DFT results

crystal	symmetry	system	functional	remark	substitution energy E$_{sub}$ [eV]
H-phase Ti$_{2}$AlC	-	$\mathrm{W_{Al}}$, substitution level 1/8	PET-OMat-S (machine-learned potential)	-	2.21
Cu$_{2}$ZnSnS$_{4}$	I$\bar{4}$2m, tetragonal	$\mathrm{Zr_{Sn}}$, substitution level 1/4	r2SCAN+SOC	doubtful: it includes the strain energy of another functional's geometry	-3.06
Zr6AuGa	Pm-3	Al substituting for Ga, 1 in 4	DFT (r2SCAN)	-	0.25
Al7P3As4	R3m	Si substituting for Al (site 2 of 7), 1 in 21	r2SCAN+D3(BJ)	-	2.24
TiAuAl	F$\bar{4}$3m, cubic	$\mathrm{Hg_{Al}}$, substitution level 1/8	DFT (r2SCAN)	-	1.69
In3Ga2P5	C2	As substituting for P (site 1 of 3), 1 in 15	DFT-PBEsol	-	0.12
MgTi$_{5}$Ni$_{6}$	C2/m, monoclinic	$\mathrm{Ta_{Ti}}$ (site 2 of 3), substitution level 1/10	BEEF-vdW	doubtful: it includes the strain energy of another functional's geometry	0.65
ZrNi$_{2}$Si$_{2}$	I4/mmm, tetragonal	$\mathrm{Zn_{Si}}$, substitution level 1/10	vdW-DF	doubtful: it includes the strain energy of another functional's geometry	1.25
Sc$_{3}$NO$_{3}$	P2$_{1}$/m, monoclinic	$\mathrm{Cl_{O}}$ (site 3 of 3), substitution level 1/12	hybrid DFT (HSE06)	doubtful: it includes the strain energy of another functional's geometry	5.03
Zr5Te4	I4/m	In substituting for Zr (12-fold site), 1 in 15	DFT (r2SCAN)	-	0.88
ordered Ga$_{0.75}$Al$_{0.25}$P	I$\bar{4}$2m, tetragonal	$\mathrm{Ge_{Ga}}$ (site 2 of 2), substitution level 1/15	hybrid DFT (HSE06)	doubtful: it includes the strain energy of another functional's geometry	2.16
LaCoNiAs2	Cmme	Si substituting for As (4-fold site), 1 in 12	PET-MAD-S 1.6 (machine-learned potential)	-	0.27